Calculated properties

(0001) face of ruthenium with 25% of its hcp hollows filled by oxygen in a 2×2 superstructure, Si atom (in C4H12N2Si; bonded to 2 N, and to O and Ru of the surface) of reacted SiH2(NMe2)2 (split into C4H12N2Si (on O and Ru) and 2 × H (on Ru)), coverage 0.99 per nm² by PBEsol ΔSCF on r2SCAN+rVV10 geometries (remark: not checked against measurements; other products may be lower) => core-level Si 2p3/2 binding-energy shift (relative to Si bonded to 2 H and 2 N in gaseous SiH2(NMe2)2, after adding the adsorbate-free surface's work function) -0.56 eV
clean Mo(110), Si atom (in C4H12NSi; bonded to N and 2 C, and to 2 Mo of the surface) of reacted SiMe3(NMe2) (split into C4H12NSi (on Mo) and CH3 (on Mo)), coverage 0.89 per nm² by PBEsol ΔSCF on r2SCAN+rVV10 geometries (remark: not checked against measurements; other products may be lower) => core-level Si 2p3/2 binding-energy shift (relative to Si bonded to N and 3 C in gaseous SiMe3(NMe2), after adding the adsorbate-free surface's work function) -0.77 eV